Simulation summary

Compound & Space group & Theory & Bulk elastic modulus [GPa] \\
\hline
S₃Si₂Te & C2, #5 & PET-MAD-S 1.6 (machine-learned potential) & 28 \\